Calculated properties

With GFN1-xTB (tight binding), we obtain for C4 Ge2 Si5 Sn1 (space group P3m1) (-2.4% [11̄00] uniaxial strain) a volume of 14.8 Å³/atom.

Calculations on Al2 Co1 Ni2 (space group Imm2) with PBEsol yield a volume of 11.6 Å³/atom.

With WC, we obtain for face-centered cubic metallic lead a bulk modulus of 45 GPa. When it is measured, the bulk modulus is 45.8 GPa (293 K, typical value).

Calculations on In1 N3 Sc1 Y1 (space group P3m1) (+3.6% shear deformation between [112̄0] and [0001]) with AM05 (remark: doubtful) yield a hole mass (harmonic mean over directions) of 0.504 m_e.

With PBEsol, we obtain for Co3 Ni3 Pt2 (space group Pm) a density of states within about 0.2 eV of the Fermi level of 1.137 states/eV per atom, a spin polarisation near the Fermi level of -70.66 % and a largest spin moment on one atom of 1.794 μB.

With PBE, we obtain for Ba3 Hf1 O9 Zr2 (space group Cmmm) ((001) biaxial strain, ε = +1.5%) (remark: doubtful) a hole mass (harmonic mean over directions) of 1.183 m_e.

With PBE+D3(BJ), we obtain for Ag3 Au1 I4 (space group P3m1) ((0001) biaxial strain, ε = -1.5%) a volume of 30.1 Å³/atom.

With PW91, we obtain for cobalt monosilicide (CoSi) (space group Fm3̄m) (remark: doubtful: it includes the strain energy of another functional's geometry) an energy relative to the P213 structure of 673.8 meV/atom.

Calculations on Ge2 Nb1 Si2 Ti3 (space group Pmmm) with PET-OMat-S (machine-learned potential) yield a shear modulus (Hill average) of 41.12 GPa and a Young's modulus (Hill average) of 111.3 GPa.

Calculations on Au3 Li1 (space group I4/mmm) with LDA (remark: doubtful: it includes the strain energy of another functional's geometry) yield an energy of formation of -0.35 eV/atom.

With PET-OMat-S (machine-learned potential), we obtain for B4 Ir6 La1 Lu1 (space group P6/mmm) an elastic constant C44 of 119.1 GPa.

Calculations on In2 La1 O6 Sc1 (space group P3̄m1) with WC yield a mean electron mass of 0.35 m_e.

With PBE, we obtain for CrMoN2 (space group P-3m1) (-1.5% biaxial strain in the (11-20) plane) (remark: doubtful) a density of states within about 0.2 eV of the Fermi level of 0.669 states/eV per atom, a mean Fermi velocity of 4.373 10⁵ m/s, an energy relative to the unstrained cell of 10.06 meV/atom and a mean in-plane stress, positive in tension of -11.76 GPa.

With Stillinger-Weber (force field), we obtain for Cd2 S3 Se1 Zn2 (space group Pm) a lowest optical phonon at the zone centre (negative if imaginary) of 89.23 cm⁻¹.

With PBEsol, we obtain for Bi1 S3 Sb1 (space group Cc) a volume of 24.1 Å³/atom.

With PBEsol, we obtain for Cu1 Ga1 Ni4 Se8 (space group F4̄3m) ((110) biaxial strain, ε = -1.5%) a density of 6.571 g/cm³, a mean distance to the nearest neighbour of 2.377 Å, a shortest distance from Cu to its first shell of neighbours of 2.367 Å and a longest distance from Cu to its first shell of neighbours of 2.375 Å.